BeBi₂Ti₄ (I4/mcm, no. 140); r2SCAN; density 7.59 g/cc; formation energy ΔEcp relative to the most competing phases -28 meV per atom; E_coh 4.15 eV atom⁻¹; N(EF) 0.60 per eV per atom
Ca₂CoIrO₆ (P2₁/c, no. 14); HSE06; computed band gap 1.5 eV
Fe₁₁Si₅ (Pm3̄m, no. 221); OFR2; maximum magnetic moment on an individual atom 2.60 μ_B; saturation magnetization 0.86 T; absolute DOS spin polarization at EF 74 %; min(E_non-FM) − EFM 28 meV per magnetic atom
Ge₃V₂Zr₃ (P6₃/mcm, no. 193); r2SCAN with spin-orbit coupling in second variation; orbital magnetic moment of the most magnetic atom (r2SCAN) -0.025 μ_B
MoN₆Ti₅ (P6₃/mmc, no. 194); r2SCAN; magnetic moment per atom 0.0 Bohr magnetons per atom
LuO₁₉Ta₇ (P6̄c2, no. 188); r2SCAN; atomic volume 12 Å3/atom
Nb₂O₈TiZn (P2, no. 3); G₀W₀@r2SCAN (with r2SCAN's spin-orbit coupling added); minimum vertical band gap from one-shot GW with spin-orbit coupling 4.32 eV; computed minimum direct gap minus fundamental gap from G0W0 with spin-orbit coupling 0.04 eV
Mn₃Pd₅Sn₂(0001) surface (R3̄m, no. 166); r2SCAN; work function 3.9 eV